Simulation summary

Calculations on the (100) surface of SrCa$_{2}$Cu$_{9}$ [C2/m, no. 12] (slab thickness = 4.2 Å) with HSE06 hybrid DFT (remark: doubtful) yield a WF of 3.1 eV.
Calculations on the (110) surface of GeTe$_{2}$ [I-42d, no. 122] (slab thickness = 8.2 Å) with HSE06 hybrid DFT yield a computed E$_{g}$ of 0.5 eV. Experimentally, GeTe2 (amorphous) has an optical gap of 0.85 eV (film, as-deposited by vacuum evaporation, Tauc plot).
With RS-DDH, we obtain for Pd$_{Ni}$ in Mg$_{2}$NiO$_{4}$ [Imma, no. 74] (site fraction 1/8) a computed maximum gap around the Fermi energy of 2.171 eV and a computed energy gap between occupied and unoccupied states of 2.171 eV.
With RS-DDH, we obtain for K$_{Cs}$ in CsReF$_{8}$ [P4/nmm, no. 129] (site fraction 1/4) a computed maximum gap around the Fermi energy of 6.403 eV and a computed energy gap between occupied and unoccupied states of 6.403 eV.
With DFT-LDA, we obtain for a two-dimensional (2D) nanosheet of SnZnSSe [R3m, no. 160] (2L) a directionally averaged hole effective mass (harmonic mean) of 1.750 m_0.
With HSE06 hybrid DFT, we obtain for a neutral As vacancy (site 3 of 4) in Al8P3As4Sb [Pm] (64-atom cell) an average nearest-neighbor outward relaxation at the defect site of -0.277 angstrom and a maximum displacement of a host atom from its unrelaxed position of 0.401 angstrom.
Calculations on Ag2Au2As3PO8 [Pm] with r²SCAN+D3(BJ) yield a computed E$_{g}$ of 0.5 eV.
Calculations on V2Se3 [C2/m] with rVV10 yield a computed E$_{g}$ of 0.0 eV.